First-principles data

With GFN1-xTB (tight binding), we obtain for TaW2MoS8 (Pmm2) a bulk elastic modulus of 61 GPa.
With PBE, we obtain for Ba2HfO4 (I4/mmm, tetragonal) (at 4 GPa) a bulk elastic modulus of 130 GPa.